Simulation summary

According to MACE-MPA-0 (machine-learned potential), Pb<sub>Ga</sub> (site 2 of 2) in rhombohedral Lu<sub>3</sub>GaO<sub>6</sub> (space group #148) (sublattice concentration 1/4) has a substitution energy E<sub>sub</sub> of 3.94 eV.